Task: estimate the r²SCAN result for Zr19Te21 [P31m, no. 157].
Answer: net magnetization 0.00 μ_B/atom

Task: estimate the r²SCAN result for Tl4TiO4 [I-4, no. 82].
Answer: ion-clamped dielectric constant (r²SCAN) 6.56

Task: estimate the r²SCAN result for LiMgAl2 [I4/mmm, no. 139].
Answer: crystal density 2.01 g/cm^3, E_compound − E_competing phases 38 meV atom⁻¹, atomization energy per atom 2.68 eV atom⁻¹ and density of states at the Fermi energy 0.31 per eV per atom

Q: What does PET-MAD, on structures that it relaxed and DFT didn't give for the (100) surface of ScSn3 [Cmcm] (remark: on the ScSn2 side of (100), next to Sc)?
A: The activation energy for NH3* dissociation (ML potential energies and geometries) is 0.74 eV, the energy of the NH3 dissociation transition state, optimised and evaluated with a machine-learned interatomic potential is -0.58 eV and the MLIP energy of adjacent coadsorbed NH3 fragments (MLIP-relaxed structures) is -3.10 eV.

Q: What does r²SCAN give for Pt3Ag3Ga [P-6m2, no. 187]?
A: The crystal density is 13.73 g/cm^3, the E_compound − E_competing phases is 31 meV atom⁻¹, the atomization energy per atom is 4.31 eV atom⁻¹ and the density of states at the Fermi energy is 0.41 per eV per atom.

Q: What does r²SCAN give for Rh2GeSb(100) surface [Pmc21, no. 26]?
A: The surface energy per unit area is 1.49 J/m2.

Q: What does DD-r2SCANH with spin-orbit coupling give for ordered Mg5.75Zn0.25SbAsN2 [Amm2, no. 38]?
A: The calculated Eg is 1.71 eV.

Task: estimate the r²SCAN result for TiPd2(110) surface [I4/mmm, no. 139].
Answer: work function 4.43 eV